Task: estimate the GGA-PBEsol result for CaPd2P4 (I4/mmm) (remark: without LO-TO splitting).
Answer: ω_max(Γ) 554 cm-1

Q: What does PET-OMAD-S (machine-learned potential) give for BaAg2P2 (I4/mmm) (on the lattice of BaCu2P2) (remark: without LO-TO splitting)?
A: The ω_max(Γ) is 258 cm-1.